With PBE, we obtain for intermetallic PtCuAl2 [No. 99] a density of 8.884 g/cm³, a mean distance to the nearest neighbour of 2.580 Å, a lattice constant a of 3.347 Å, a lattice constant c of 5.216 Å and a mean distance from the Pt site to its 10 nearest neighbours of 2.693 Å.